Task: estimate the r2SCAN+rVV10 result for I adsorbed on clean Cu(110), coverage 11.2 nm⁻² (0.72 nm² supercell) (remark: a rebuilt layer, which a real surface needn't reach; from a provisional projection).
Answer: mean ICOHP of the intact Cu–Cu back bonds before modification, for surface Cu bonded to 1 I of the added atoms -0.84 eV and mean ICOHP of the intact Cu–Cu back bonds after modification, for surface Cu bonded to 1 added I -0.85 eV